Ni6Ge2B in P-62m
functional: r2SCAN
ε″ (interband, 3 eV): 13
ε″ (interband, 5 eV): 9.6

CdMn2SnCl8 in P2/m
functional: r²SCAN+U+rVV10
Bader partial charge averaged over Cd sites: 1.24 e
Bader partial charge averaged over Mn sites: 1.47 e
Bader partial charge averaged over Sn sites: 1.37 e
Bader partial charge averaged over Cl sites: -0.69 e